DFT results

| Compound | Symmetry | Functional | Result |
|---|---|---|---|
| Hg3ZnTe4 | Pm | DFT-r2SCAN | mean distance from Hg to its 4 nearest neighbours 2.838 Å |
| Cd2Mg2HgZnS6 | Cm | DFT-HSE06 | mean distance from Hg to its 4 nearest neighbours 2.557 Å; mean distance from Mg to its 4 nearest neighbours 2.453 Å |
| CdHgTe2 | Pmn2_1 | DFT-PBEsol | mean distance from Hg to its 4 nearest neighbours 2.830 Å |